Computed values

Q: What does r2SCAN+U shifted to the HSE06 gap give for FO3V2 in Cmcm, No. 63?
A: The calculated onset above band gap is 0.01 eV, the onset of direct absorption at 10 per μm is 2.80 eV, the direct absorption at 589 nm is 0.00 per μm and the efficiency of an ideal solar cell 0.5 μm thick by direct absorption is 8.6 %.